First-principles data

formula  space group  method  result
Hf₆Ge₂B  P6̄2m  r²SCAN  absorptive part of the interband relative permittivity at 3 eV 9.4; absorptive part of the interband relative permittivity at 5 eV 8.8
Pd5SnAs  P4/mmm  r²SCAN  absorptive part of the interband relative permittivity at 3 eV 10; absorptive part of the interband relative permittivity at 5 eV 6.2
Pd₇GeAs₂  I4/mmm  r²SCAN  absorptive part of the interband relative permittivity at 0.5 eV 78; absorptive part of the interband relative permittivity at 0.75 eV 51; absorptive part of the interband relative permittivity at 1 eV 55; absorptive part of the interband relative permittivity at 1.25 eV 40; absorptive part of the interband relative permittivity at 1.5 eV 26; absorptive part of the interband relative permittivity at 2 eV 20
AgCu₂Se₂  P3̄m1  r2SCAN+rVV10  absorptive part of the interband relative permittivity at 3 eV 8.6; absorptive part of the interband relative permittivity at 5 eV 8.5
Sr₃Ir₄Ga₂  C2/m  r²SCAN  absorptive part of the interband relative permittivity at 0.5 eV 45; absorptive part of the interband relative permittivity at 0.75 eV 35; absorptive part of the interband relative permittivity at 1 eV 26; absorptive part of the interband relative permittivity at 1.25 eV 15; absorptive part of the interband relative permittivity at 1.5 eV 14; absorptive part of the interband relative permittivity at 2 eV 14
ScMg₂Hf  P4mm  r²SCAN  absorptive part of the interband relative permittivity at 3 eV 12; absorptive part of the interband relative permittivity at 5 eV 3.4
RhPt₂Zn  P4/mmm  r²SCAN  absorptive part of the interband relative permittivity at 3 eV 15; absorptive part of the interband relative permittivity at 5 eV 5.6
Zr2VPd  P4/mmm  r²SCAN  absorptive part of the interband relative permittivity at 0.5 eV 79; absorptive part of the interband relative permittivity at 0.75 eV 60; absorptive part of the interband relative permittivity at 1 eV 46; absorptive part of the interband relative permittivity at 1.25 eV 33; absorptive part of the interband relative permittivity at 1.5 eV 27; absorptive part of the interband relative permittivity at 2 eV 24
ScAgSb2  P4/nmm  r²SCAN  absorptive part of the interband relative permittivity at 3 eV 16; absorptive part of the interband relative permittivity at 5 eV 8.5
Pd6Cu5Sn  Cmmm  r²SCAN  absorptive part of the interband relative permittivity at 3 eV 9.9; absorptive part of the interband relative permittivity at 5 eV 5.5
BaMgIn₃  I4mm  r²SCAN  absorptive part of the interband relative permittivity at 0.5 eV 44; absorptive part of the interband relative permittivity at 0.75 eV 38; absorptive part of the interband relative permittivity at 1 eV 25; absorptive part of the interband relative permittivity at 1.25 eV 33; absorptive part of the interband relative permittivity at 1.5 eV 30; absorptive part of the interband relative permittivity at 2 eV 22
ZrPd₅Si  P4/mmm  r²SCAN  absorptive part of the interband relative permittivity at 3 eV 16; absorptive part of the interband relative permittivity at 5 eV 8.7
Sc₂ZrNi₄Ge₄  Immm  r²SCAN  absorptive part of the interband relative permittivity at 3 eV 13; absorptive part of the interband relative permittivity at 5 eV 9.7
HfZn₂Al₅  C2/m  r²SCAN  absorptive part of the interband relative permittivity at 3 eV 24; absorptive part of the interband relative permittivity at 5 eV 6.4
Ca₂MgZn₁₆  R3m  r²SCAN  absorptive part of the interband relative permittivity at 3 eV 13; absorptive part of the interband relative permittivity at 5 eV 3.5
Pd₆GaGe  P4/mmm  r²SCAN  absorptive part of the interband relative permittivity at 0.5 eV 35; absorptive part of the interband relative permittivity at 0.75 eV 28; absorptive part of the interband relative permittivity at 1 eV 27; absorptive part of the interband relative permittivity at 1.25 eV 39; absorptive part of the interband relative permittivity at 1.5 eV 47; absorptive part of the interband relative permittivity at 2 eV 41